Q: What does HSE06 give for a Ga monovacancy next to Mn incorporated on the Ga sublattice in wurtzite GaN [P6_3mc, no. 186] (charge -2, spin 3/2, about Cs symmetry, nucleus: Ga with 4 N at 1.94 to 1.96 Å, 3.18 Å from the atom with the most spin) (remark: may be spin-contaminated; the isotropic part lacks core polarization)?
A: The principal ⁶⁹Ga hyperfine value (smallest in size) is 14.6 MHz, the principal ⁶⁹Ga hyperfine value (middle in size) is 14.7 MHz and the principal ⁶⁹Ga hyperfine value (largest in size) is 16.5 MHz.